Task: estimate the LAK on r2SCAN geometries result for ZnO (P63mc) with Re on 2.78% of the Zn sites (1.2×10²¹ cm⁻³) (periodic array of neutral dopants, at the undoped r2SCAN lattice, site symmetry 1, no spin-orbit coupling) (remark: not checked against measurements; another form is close in energy, and other methods may prefer it).
Answer: average minority-spin Re d-level energy in the conduction band above the valence-band edge 3.83 eV, minority-spin Re d resonant band minimum in the conduction band relative to the VBM 3.10 eV, E_top of the minority-spin Re d conduction-band level − E_VBM 4.78 eV, occupancy f of the Re-d level in the CB (minority spin) 0.0 % and Re projection of the minority-spin Re d-like band in the CB 56 %